DFT results

| Crystal | Case | Theory | Remark | Result |
|---|---|---|---|---|
| α-cristobalite SiO2(101) with 4.9 Q3 silanols (single Si-OH) per nm² | reaction O-SiMe3* + GaMe3 → O-GaMe2* + SiMe4 (inhibitor's displacement; following O-H* + SiMe3(NMe2) → O-SiMe3* + HNMe2; the grafted Si is bonded to one O of the surface), periodic surface cell, 1.63 nm² | r2SCAN+rVV10 | - | zero-point correction to the activation barrier (from the adsorbed state) -0.01 eV; zero-point correction to the transition-state energy (relative to the separated reactants) 0.00 eV; zero-point correction to the adsorption energy before reaction 0.01 eV; zero-point correction to the reaction energy (from the separated reactants to the separated products) 0.02 eV |
| Si0.5Ge0.5(100), with OH on each dimer's Si and H on its Ge, on alternate sides of the row | etch step (*Ge)(*GeH)(*Si)Si(OH) + HF(g) → (*Ge)(*GeH)SiF(OH) + *SiH (HF breaking the Si-Si back bond), at the Si that starts bonded to O at 1.66, Si at 2.36, Ge at 2.40 and Ge at 2.47 Å, whose 2.36 Å bond breaks, 1.22 nm² cell | r2SCAN+rVV10 | one random arrangement of the alloy | zero-point correction to the activation barrier (from the adsorbed state) -0.15 eV; zero-point correction to the transition-state energy (relative to the separated reactants) -0.05 eV; zero-point correction to the adsorption energy before reaction 0.1 eV; zero-point correction to the reaction energy (from the separated reactants to the product) 0.04 eV |
| 2×2 Al-adatom reconstruction of clean AlN(0001) | reaction SiH4(g) → SiH3* + H* (dissociative adsorption; SiH3 goes to the Al adatom and H to the Al rest atom) at an adatom and the nearest rest atom (bare Al and bare Al), slab area 1.00 nm² per cell | r2SCAN+rVV10 | other bonds change too | zero-point correction to the activation barrier (from an intermediate) -0.03 eV; zero-point correction to the transition-state energy (relative to the separated reactants) 0.01 eV |
| 2×1-reconstructed clean Si(001) | reaction SiH2Cl2(g) → SiHCl2* + H* (dissociative adsorption; SiHCl2 goes to the As atom and H to the Si atom) at the two atoms of one dimer (bare Si and bare As), periodic surface cell, 2.36 nm² | r2SCAN+rVV10 | - | zero-point correction to the activation barrier (from the adsorbed state) -0.03 eV; zero-point correction to the transition-state energy (relative to the separated reactants) -0.02 eV; zero-point correction to the adsorption energy before reaction 0.01 eV; zero-point correction to the reaction energy (from the separated reactants to the product) 0.02 eV |
| stepped (000-1) surface of 4H-SiC (bilayer step height), all other surface sites capped by H | reaction AlCl3(g) → AlCl2* + Cl* (dissociative adsorption; AlCl2 goes to the Si atom and Cl to the C atom) at an atom of a step's edge and a top atom bonded to it (bare Si and bare C), periodic surface cell, 2.62 nm² | r2SCAN+rVV10 | - | zero-point correction to the activation barrier (from the adsorbed state) -0.08 eV; zero-point correction to the transition-state energy (relative to the separated reactants) -0.02 eV; zero-point correction to the adsorption energy before reaction 0.06 eV; zero-point correction to the reaction energy (from the separated reactants to the product) 0.03 eV |
| Si(110), with one H on each top Si atom | etch step H2O2(g) → H2O (near the surface, with no covalent bond to it) + O (on the site's own Si and its neighbour Si), with the surface's Si-Si (the named bond) parted (the first reaction of H2O2 near the Si-Si chain bond of (*Si)(*SiH)SiF2; once the site has reacted with 1 HF), 1.25 nm² cell | r2SCAN+rVV10 | - | zero-point correction to the activation barrier (from the adsorbed state) -0.03 eV; zero-point correction to the transition-state energy (relative to the separated reactants) 0.01 eV; zero-point correction to the adsorption energy before reaction 0.05 eV; zero-point correction to the reaction energy (from the separated reactants to the product) 0.05 eV |
| 2×1-reconstructed clean Ge(001) | reaction AsH3(g) → AsH2* + H* (dissociative adsorption) at neighbouring atoms of two dimers in one row (bare Ge and bare Ge), periodic surface cell, 2.56 nm² | r2SCAN+rVV10 | - | zero-point correction to the activation barrier (from the adsorbed state) -0.10 eV; zero-point correction to the transition-state energy (relative to the separated reactants) -0.04 eV; zero-point correction to the adsorption energy before reaction 0.06 eV; zero-point correction to the reaction energy (from the separated reactants to the product) 0.04 eV |
| m-HfO2(001) surface hydroxylated with 7.6 bridge-bonded OH per nm² | reaction O-Hf(NEtMe)3* + H2O → O-Hf(NEtMe)2(OH)* + HNEtMe (co-reactant's ligand exchange; following O-H* + Hf(NEtMe)4 → O-Hf(NEtMe)3* + HNEtMe; the grafted Hf is bonded to two O and one OH of the surface), periodic surface cell, 1.06 nm² | r2SCAN+rVV10 | - | zero-point correction to the activation barrier (from the adsorbed state) -0.10 eV; zero-point correction to the transition-state energy (relative to the separated reactants) 0.02 eV; zero-point correction to the adsorption energy before reaction 0.12 eV; zero-point correction to the reaction energy (from the separated reactants to the separated products) 0.07 eV |